Computed values

HSE06-D3(BJ)//r2SCAN+rVV10 gives the etch step (*O)Si(OH)3 + H2O(g) + H2O(g) → *OH + H2O(g) + Si(OH)4(g) (H2O breaking the last Si-O back bond, with a second H2O as the proton's relay; once the site has reacted with 2 H2O) on amorphous SiO2 with 1.4 × 10¹⁴ free OH groups/cm² (at the Si that starts bonded to O at 1.62, O at 1.62, O at 1.63 and O at 1.64 Å, whose 1.64 Å bond breaks, 1.45 nm² cell) (remark: one patch of a glass that a learned potential made; one site of one small amorphous model; the surface is metastable, as it has a lower form) an E_LUMO − E_vac of the slab (after the step, any gaseous product desorbed) of -1.60 eV.